RPBE on r2SCAN geometries run on bare W(110) slab, one impact of a neutral 25 eV Cl atom, incident along the normal, on a line that passes 0.87 Å from W at the top and 0.84 Å from W 2.1 Å below the top, slab at 0 K, at the moment of the greatest force on the projectile (remark: not checked against measurements; one trajectory, not a mean) finished: potential energy (relative to the slab at rest and the projectile far away) = 14.22 eV
r2SCAN+rVV10 on r2SCAN geometries run on bare Si(100) p(2x2) slab with tilted dimers, one impact of a neutral 50 eV Ar atom, incident along the normal, aimed at a point 0.1 Å from the middle of the widest gap between the top atoms, on a line that passes 2.00 Å from Si 1.4 Å below the top and 0.10 Å from Si 2.7 Å below the top, slab at 0 K, at the moment of the greatest force on the projectile (remark: not checked against measurements; one trajectory, not a mean) finished: potential energy (relative to the slab at rest and the projectile far away) = 24.02 eV
RPBE on r2SCAN geometries run on bare Pt(111) slab, one impact of a neutral 14.3 eV Xe atom, snapshot at maximum force on the projectile, 45° off normal, 0 K slab, initial line of flight 1.61 and 0.84 Å from two outermost-layer Pt atoms (remark: not checked against measurements; one trajectory, not a mean) finished: potential energy (relative to the slab at rest and the projectile far away) = 4.68 eV